First-principles data

crystal & symmetry & system & functional & computed widest gap near the Fermi level [eV] & computed gap between filled and empty levels [eV] & expt. \\
\hline
triclinic ordered In0.125Ga0.75Al0.125P & P1 & neutral V_P (site 4 of 8), supercell of 32 atoms & HSE & 0.389 & 0.000 & - \\
kesterite CZTSe & - & Ir_Sn, 20% Ir-doped & HSE & 0.859 & 0.000 & undoped Cu2ZnSnSe4 (kesterite, I-4): band gap 1.0 eV (approximate value) \\
MgZrGe2O7 & C2 & - & r2SCAN0 & 7.207 & 7.207 & - \\
trigonal ordered WSe0.5Te1.5 & P-3m1 & - & r2SCAN+rVV10 & 0.537 & 0.537 & - \\